Formula & Space group & Method & Remark & Energy relative to the P-3m1 ordering with 12% unlike pairs [meV/atom] \\
\hline
ordered InP$_{0.5}$As$_{0.5}$ & P-6m2 & GFN1-xTB (tight binding) & doubtful: it relaxed to a cell whose proportions differ from the given one's by over 8% & 1.886 \\